DFT results

Q: What does PET-OMat-S (machine-learned potential) give for Mg2Ag2Ga2Se5I in P1 (close pair)?
A: The pairwise interaction energy ΔE_int (positive = repulsive) is -0.428 eV.

Q: What does DFT-PBEsol give for FeW7B4 in Imma (mid pair) (remark: doubtful: the cell, or its vacuum, may be too small for this result)?
A: The pairwise interaction energy ΔE_int (positive = repulsive) is 0.123 eV.

Task: estimate the PBEsol+U result for Zn4In4PO9 in R3m (mid pair) (remark: doubtful: it includes the strain energy of another functional's geometry).
Answer: pairwise interaction energy ΔE_int (positive = repulsive) 2.292 eV

Task: estimate the r2SCAN+D3(BJ)-ATM result for Cd4Zn4SeO7 in Cm (mid pair) (remark: doubtful: it includes the strain energy of another functional's geometry).
Answer: pairwise interaction energy ΔE_int (positive = repulsive) -0.946 eV

Task: estimate the rSCAN result for Ta2Mo2Si2BC5 in P3m1 (far pair) (remark: doubtful: it includes the strain energy of another functional's geometry).
Answer: pairwise interaction energy ΔE_int (positive = repulsive) 0.272 eV

Task: estimate the CHGNet 0.3.0 (machine-learned potential) result for Nb7ReRh8 in Fmmm (closely spaced impurity pair).
Answer: pairwise interaction energy ΔE_int (positive = repulsive) 0.212 eV

Task: estimate the DFT (r2SCAN) result for Pd8Al7Ir in P1 (closely spaced impurity pair).
Answer: pairwise interaction energy ΔE_int (positive = repulsive) -0.845 eV

Q: What does hybrid DFT (HSE06) give for In8BiAs9 in Cm (middle pair) (remark: doubtful: it includes the strain energy of another functional's geometry)?
A: The pairwise interaction energy ΔE_int (positive = repulsive) is -0.103 eV.

Q: What does DFT-PBEsol give for NaGa5S9 in P1 (mid pair)?
A: The pairwise interaction energy ΔE_int (positive = repulsive) is 0.290 eV.

Q: What does hybrid DFT (HSE06) give for Hf7NbRh2Zn2 in P4mm (mid pair) (remark: doubtful: it includes the strain energy of another functional's geometry)?
A: The pairwise interaction energy ΔE_int (positive = repulsive) is 0.016 eV.

Task: estimate the rev-vdW-DF2 result for Ca3Zr3Te3S2O16 in P1 (closely spaced impurity pair) (remark: doubtful: it includes the strain energy of another functional's geometry).
Answer: pairwise interaction energy ΔE_int (positive = repulsive) 0.199 eV

Task: estimate the DFT (r2SCAN) result for Zn15CdS10Te6 in P3m1 (far configuration).
Answer: pairwise interaction energy ΔE_int (positive = repulsive) -0.048 eV

Q: What does optB86b-vdW give for NaMg7C12 in P-1 (far configuration) (remark: doubtful: it includes the strain energy of another functional's geometry)?
A: The pairwise interaction energy ΔE_int (positive = repulsive) is -0.225 eV.

Q: What does r2SCAN+SOC give for WSi7GeC7 in Cm (closely spaced impurity pair) (remark: doubtful: it includes the strain energy of another functional's geometry)?
A: The pairwise interaction energy ΔE_int (positive = repulsive) is -1.274 eV.

Q: What does PET-OMat-S (machine-learned potential) give for Ga7CuTe9 in P1 (close pair) (remark: doubtful: the cells may differ in a second way, such as a distortion that only some of them made, so their differences needn't come from the stated change)?
A: The pairwise interaction energy ΔE_int (positive = repulsive) is -1.765 eV.

Task: estimate the optB88-vdW result for Fe8NiGa3 in P-1 (mid pair) (remark: doubtful: it includes the strain energy of another functional's geometry).
Answer: pairwise interaction energy ΔE_int (positive = repulsive) 0.052 eV